First-principles data

As(OEt)3 adsorbed on α-cristobalite SiO2(101) with 4.9 single silanols per nm², coverage 0.61 per nm², intact
functional: r2SCAN+rVV10
shortest hydrogen bond (O-H···O, from the surface's H to the acceptor): 1.76 Å
largest change in As-O bond length on adsorption: 0.046 Å
largest change in C-O bond length on adsorption: 0.028 Å